Q: What does r²SCAN+rVV10 give for a Ge_Te center in rhombohedral Bi2Te3 (Wyckoff position 6c, coordinated by 3 Bi and 2 Te at 3.36 Å on average)?
A: The shortest Ge–Te bond length, q = +4 is 2.70 angstrom and the germanium displacement from the lattice site in the +4 charge state is 2.10 angstrom.